Computed values

GGA-PBEsol gives LaLuNSeF in No. 12 a mean electronic relative permittivity of 6.094 and a long-wavelength refractive index (mean over directions) of 2.469.
GGA-PBEsol gives Zn2SnSe4 in No. 82 (at 6 GPa) (remark: doubtful) a mean electronic relative permittivity of 9.841 and a long-wavelength refractive index (mean over directions) of 3.137.
GGA-PBEsol gives ordered KAuI1.5Cl0.5 in No. 8 a mean electronic relative permittivity of 2.768 and a long-wavelength refractive index (mean over directions) of 1.664.
GGA-PBEsol gives Y3Sc2InN6 in No. 12 (+3.6% uniaxial strain along [010], other dimensions held) (remark: doubtful) a mean electronic relative permittivity of 10.32 and a long-wavelength refractive index (mean over directions) of 3.212.
GGA-PBEsol gives ordered Rb0.75K0.25H in No. 221 a mean electronic relative permittivity of 2.932, a long-wavelength refractive index (mean over directions) of 1.712 and a birefringence (extraordinary less ordinary index) of 0.000.
r²SCAN gives GaPOS3 in No. 1 a mean electronic relative permittivity of 4.416 and a long-wavelength refractive index (mean over directions) of 2.101.
GGA-PBEsol predicts that CsBaCl3 in No. 127 has a mean electronic relative permittivity of 2.633, a long-wavelength refractive index (mean over directions) of 1.623 and a birefringence (extraordinary less ordinary index) of 0.025.
AM05 predicts that NaLuO2 in No. 194 has a mean electronic relative permittivity of 3.680, a long-wavelength refractive index (mean over directions) of 1.918 and a birefringence (extraordinary less ordinary index) of -0.259.
GGA-PBEsol gives RaSrS2 in R-3m a mean electronic relative permittivity of 4.921, a long-wavelength refractive index (mean over directions) of 2.218 and a birefringence (extraordinary less ordinary index) of 0.016.
r²SCAN+D3(BJ)-ATM predicts that Fr2NaGaCl3F3 in No. 42 has a mean electronic relative permittivity of 2.559 and a long-wavelength refractive index (mean over directions) of 1.600.
GGA-PBEsol predicts that SrCaPbSnO6 in Pc has a mean electronic relative permittivity of 5.367 and a long-wavelength refractive index (mean over directions) of 2.317.
GGA-PBEsol gives ZnMoO4 in No. 88 a mean electronic relative permittivity of 5.588, a long-wavelength refractive index (mean over directions) of 2.364 and a birefringence (extraordinary less ordinary index) of -0.198.